Calculated properties

r²SCAN predicts that Ag2PbSeI2 (space group R3m) has a cell volume per atom of 33 A^3/atom.